α-Al2O3, C(O)–Zn(Al) center, charge -1, spin 1, about C1 symmetry, nucleus: Al with 5 O at 1.86 to 1.97 Å and 1 C at 2.07 Å, 2.07 Å from the atom with the most spin by r2SCAN on HSE06 geometries (remark: the isotropic part lacks core polarization) => isotropic ²⁷Al HFCC 35.6 MHz, b(²⁷Al) = (A∥ − A_iso)/2 5.78 MHz